Task: estimate the r2SCAN result for the Pd_{Au} (q = 0) defect (8-fold site) in SrPdAu₄ (P6̄m2) (pure-element reservoirs, 36-atom supercell).
Answer: formation energy -0.18 eV

Q: What does HSE06 give for a (010)-oriented surface of BaPb₄Se₅ (Immm) (6.2 Å thick layer)?
A: The surface energy is 0.14 J/m2.

Q: What does rev-vdW-DF2 give for the Bᵢ (q = 0) defect in Zr₄CuC₂ (Cmcm) (supercell of 28 atoms)?
A: The density of states within about 0.4 eV of the Fermi level is 0.607 states/eV per atom.

Task: estimate the HSE06+D3(BJ) result for a neutral Se interstitial in Bi3Sb3Se2Te7 (P1) (30-atom cell, from the pure elements) (remark: doubtful: it includes the strain energy of another functional's geometry).
Answer: formation energy 0.56 eV

Task: estimate the r2SCAN result for a (010) film of RbAg2Cl3 (about 8 Å thick (on the ordered crystal's own axes)).
Answer: calculated smallest direct gap 2.706 eV

Task: estimate the r2SCAN result for B substituting for C (next to 4 Si) in Ge3Si11C2 (P1) (1 in 4).
Answer: lattice constant a 3.628 Å, lattice constant b 6.428 Å, lattice constant c 12.79 Å, mean distance from the doped site to its 4 nearest neighbours 2.085 Å and change in volume per atom 0.590 %

Q: What does r2SCAN give for the V_{Ni} (q = 0) defect (site 3 of 3) in PdNi₃Se₆ (R3) (supercell of 30 atoms)?
A: The density of states within about 0.4 eV of the Fermi level is 0.556 states/eV per atom.

Task: estimate the HSE06 result for the Rh_{Si} defect in thortveitite-type In₂Si₂O₇ (1 out of 6) (remark: doubtful: it includes the strain energy of another functional's geometry).
Answer: substitution energy 8.52 eV

Q: What does MACE-MPA-0 (machine-learned potential) give for the V_{Ga} (q = 0) defect (site 6 of 7) in Ga₇P₂As₂Sb₃ (Cm) (pure-element reservoirs, 42-atom supercell)?
A: The formation energy is 1.35 eV.

Task: estimate the r2SCAN result for the V_{N} (q = 0) defect (next to 6 Zr) in CaZr₃N₄ (P6₃/mmc) (supercell of 48 atoms).
Answer: density of states within about 0.4 eV of the Fermi level 0.253 states/eV per atom

Task: estimate the r2SCAN result for K substituting for Ba in BaRhIrSn2 (I-4m2) (1 in 5).
Answer: substitution energy 1.42 eV

Task: estimate the r2SCAN result for the Ag_{Cu} defect in CuCr₂O₄ (I4₁/amd) (1 out of 4).
Answer: substitution energy 1.26 eV

Task: estimate the r2SCAN result for the Te_{W} defect in Ba₃W₂O₉ (R3̄c) (1 out of 4).
Answer: lattice constant a 10.16 Å, lattice constant c 14.08 Å, mean distance from the doped site to its 3 nearest neighbours 1.878 Å and change in volume per atom 0.727 %

Q: What does r2SCAN give for the (100) surface of ScFeC2 (P4/nmm) (8.3 Å film)?
A: The net magnetic moment is 0.52 μB/atom.

Q: What does PBEsol give for the Se_{P} defect (site 4 of 8) in TlP₅ (Pmc2₁) (1 out of 20)?
A: The substitution energy is 0.21 eV.

Task: estimate the DD-RSH-CAM result for a neutral Cl interstitial in Cs4ClI3 (Cmmm) (32-atom cell).
Answer: calculated gap between filled and empty levels 3.560 eV, net spin moment of the cell 1 μB and largest spin moment on one atom 0.445 μB

Q: What does HSE06 give for the Sn_{Fe} defect in Rb₃FeO₃ (C2/m) (1 out of 6)?
A: The substitution energy is 1.52 eV.

Task: estimate the PBEsol result for the (11-20) surface of FeCo3 (R-3m) (6.2 Å film).
Answer: mean distance to the nearest neighbour 2.372 Å, distance between the film's outermost nuclei 5.017 Å and shortest distance between two atoms 2.331 Å

Task: estimate the optPBE-vdW result for a neutral Zn vacancy (site 3 of 3) in La2Zn4SnGe3 (P-4m2) (30-atom cell, from the pure elements) (remark: doubtful: it includes the strain energy of another functional's geometry).
Answer: formation energy -0.78 eV

Q: What does LDA give for a (112̄0)-oriented surface of InGa₄AsSb₄ (R3m) (8.6 Å thick layer)?
A: The electron affinity is 4.06 eV.

Q: What does r2SCAN give for a (001)-oriented surface of LiScF₄ (I4₁/a) (7.5 Å thick layer)?
A: The surface energy is 0.53 J/m2.

Q: What does PBEsol give for the (110) surface of MgLa2Al (Fm-3m) (5.4 Å film)?
A: The calculated band gap is 0.00 eV.

Task: estimate the r2SCAN+SOC result for the (001) surface of Rb2TcBr2I4 (C2/m) (18.9 Å film) (remark: doubtful: it includes the strain energy of another functional's geometry).
Answer: surface energy 0.08 J/m2

Task: estimate the HSE06 result for the Cd_{Pb} (q = 0) defect in PbCd₃S₄ (Pm) (supercell of 32 atoms).
Answer: calculated widest gap near the Fermi level 1.942 eV and calculated gap between filled and empty levels 1.942 eV

Task: estimate the r2SCAN result for the (100) surface of Sc2In2GaN5 (C2/m) (9.2 Å film).
Answer: surface energy 2.74 J/m2

Q: What does HSE12s give for TaNb (Fd-3m)?
A: The density of states within about 0.4 eV of the Fermi level is 1.193 states/eV per atom.

Q: What does LDA give for SrCu₃Si₂ (P6₃/mmc)?
A: The density of states within about 0.4 eV of the Fermi level is 0.377 states/eV per atom.

Q: What does rVV10 give for Pb substituting for Tl in TlHCl2 (P21/m) (1 in 8) (remark: doubtful)?
A: The substitution energy is 1.33 eV.

Q: What does r2SCAN+SOC give for the Mg_{Ag} defect in AgInGa₅ (P4/mmm) (1 out of 8)?
A: The density of states within about 0.4 eV of the Fermi level is 0.349 states/eV per atom.

Q: What does HSE06 give for the V_{K} (q = 0) defect (6-fold site) in K₂N₂O₅ (P1) (pure-element reservoirs, 54-atom supercell) (remark: doubtful: it includes the strain energy of another functional's geometry)?
A: The formation energy is 4.70 eV.

Q: What does r2SCAN give for a (112̄0)-oriented surface of CoNi₄Cu₃ (P3m1) (6.2 Å thick layer)?
A: The density of states within about 0.2 eV of the Fermi level is 0.866 states/eV per atom, the spin polarisation near the Fermi level is -70.49 % and the largest spin moment on one atom is 2.095 μB.

In experiments on FeB (Pnma), the saturation moment per atom is 0.56 μB (extrapolated to 0 K).
Task: estimate the OFR2 result for FeB (Pnma).
Answer: net magnetic moment 0.58 μB/atom